With r2SCAN+rVV10, we obtain for the reaction O-SiCl3* + H2O + H2O → O-SiCl2(OH)* + HCl + H2O (co-reactant's ligand exchange; following O-H* + SiCl4 → O-SiCl3* + HCl; the grafted Si is bonded to one O of the surface) on hydroxylated α-cristobalite SiO2(101) with 4.9 single silanols per nm² (1.63 nm² surface cell) a length of the new Si-O bond in the product of 1.61 Å.